First-principles data

DFT (PBEsol) predicts that pseudocubic CdIn2Se4 (remark: without LO-TO splitting) has a highest-frequency Γ mode without LO–TO splitting of 210 cm⁻¹.
DFT (PBEsol) gives Cd4GeS5 in I4/mmm (remark: doubtful: differences from other cells or methods may come from unequal k-meshes, smearings or other settings; without LO-TO splitting) a highest-frequency Γ mode without LO–TO splitting of 252 cm⁻¹.
MACE-MPA-0 (machine-learned potential) predicts that tetragonal Mg2Y3Li in P4/mmm (remark: without LO-TO splitting) has a highest-frequency Γ mode without LO–TO splitting of 271 cm⁻¹.
SOGGA11 gives rhombohedral SrGeF in R-3m (remark: doubtful: it relaxed to a cell whose proportions differ from the given one's by over 8%; without LO-TO splitting) a highest-frequency Γ mode without LO–TO splitting of 256 cm⁻¹.
PET-OMAD-S+D3(BJ) (machine-learned potential) gives orthorhombic TiSiO4 in Cmmm (remark: without LO-TO splitting) a highest-frequency Γ mode without LO–TO splitting of 857 cm⁻¹.
SevenNet-0 (machine-learned potential) gives rhombohedral Ba3Lu4O9 in R32 (remark: without LO-TO splitting) a highest-frequency Γ mode without LO–TO splitting of 667 cm⁻¹.
PET-OMat-S (machine-learned potential) gives BaPt2B2C in I4/mmm (remark: without LO-TO splitting) a highest-frequency Γ mode without LO–TO splitting of 1233 cm⁻¹.
r2SCAN meta-GGA predicts that MgSbSe2Br in C2/m (remark: without LO-TO splitting) has a highest-frequency Γ mode without LO–TO splitting of 276 cm⁻¹.
DFT (PBEsol) predicts that rhombohedral CaIn2B2O7 in R32 (under an applied pressure of 2 GPa) (remark: without LO-TO splitting) has a highest-frequency Γ mode without LO–TO splitting of 1262 cm⁻¹.
HSE06 hybrid DFT predicts that orthorhombic CuAlF5 in Immm (remark: without LO-TO splitting) has a highest-frequency Γ mode without LO–TO splitting of 699 cm⁻¹.
r2SCAN meta-GGA gives monoclinic AgTaO3 in C2/m (+1.6% equibiaxial strain in (010), other strain components zero) (remark: without LO-TO splitting) a highest-frequency Γ mode without LO–TO splitting of 906 cm⁻¹.
PET-MAD-S 1.6 (machine-learned potential) gives orthorhombic Ga3AlSb2As2 in Pmm2 (remark: without LO-TO splitting) a highest-frequency Γ mode without LO–TO splitting of 353 cm⁻¹.
DFT (PBEsol) gives YPd2Sn in Fm-3m (at 10 GPa) (remark: without LO-TO splitting) a highest-frequency Γ mode without LO–TO splitting of 197 cm⁻¹.
r2SCAN meta-GGA gives orthorhombic Sr2PdPtCd6 in Amm2 (remark: without LO-TO splitting) a highest-frequency Γ mode without LO–TO splitting of 168 cm⁻¹.
HSE06 hybrid DFT predicts that orthorhombic In3GaP3As in Amm2 (+3% equibiaxial strain in (001), other strain components zero) (remark: without LO-TO splitting) has a highest-frequency Γ mode without LO–TO splitting of 316 cm⁻¹.
r2SCAN meta-GGA gives orthorhombic Cu2HgTiSe2Te2 in Fmm2 (remark: without LO-TO splitting) a highest-frequency Γ mode without LO–TO splitting of 313 cm⁻¹.